Computed values

At the TM level, ordered Ag3Al0.5Ga1.5 (space group Cm) (remark: doubtful: it includes the strain energy of another functional's geometry) shows a ΔEf of -0.03 eV/atom.
At the OFR2 level, BaPdSi (space group P2_13) (remark: doubtful: it includes the strain energy of another functional's geometry) shows a ΔEf of -0.78 eV/atom.
According to DFT-HSE06, ordered MgIn0.75Ga0.25 (space group P4/mmm) (remark: doubtful: it includes the strain energy of another functional's geometry) has a ΔEf of -0.12 eV/atom.
According to DFT-PBEsol, LiRuPb2O6 (space group I4/m) has a ΔEf of -1.23 eV/atom.
According to r2SCAN+rVV10, Ir2AuCu21 (space group P2/m) (remark: doubtful: it includes the strain energy of another functional's geometry) has a ΔEf of 0.05 eV/atom.
At the SCAN+rVV10 level, SnMoSe4 (space group Cm) (remark: doubtful: it includes the strain energy of another functional's geometry) shows a ΔEf of -0.23 eV/atom.
According to OFR2, TaWRuNi5 (space group Amm2) (remark: doubtful: it includes the strain energy of another functional's geometry) has a ΔEf of -0.21 eV/atom.
At the BLYP level, CaIrNi (space group Imma) shows a ΔEf of -0.56 eV/atom.
According to vdW-DF-C09, RbAuF6 (space group R-3) has a ΔEf of -1.59 eV/atom.
According to SevenNet-l3i5 (machine-learned potential), TiRhCo2 (space group P4/mmm) has a ΔEf of -0.40 eV/atom.
At the DFT (LDA) level, Y6FeO12 (space group R-3) (remark: doubtful: it includes the strain energy of another functional's geometry) shows a ΔEf of -3.35 eV/atom.
According to rev-vdW-DF2, VSn3S2Se6 (space group P3m1) has a ΔEf of -0.42 eV/atom.
According to WC, CdHfF6 (space group R-3) (remark: doubtful: it includes the strain energy of another functional's geometry) has a ΔEf of -3.15 eV/atom.
At the DFT-PBEsol level, Ca2TaO4 (space group I4/mmm) shows a ΔEf of -2.89 eV/atom.
According to DFT-r2SCAN, RuTe5 (space group Cmmm) has a ΔEf of 0.05 eV/atom.
According to optPBE-vdW, CoRhCl6 (space group R-3) (remark: doubtful: it includes the strain energy of another functional's geometry) has a ΔEf of -0.70 eV/atom.